Within GGA-PBEsol, w-BN (P63mc) (at 2.5 GPa) is found to have a volume change of -0.650 %.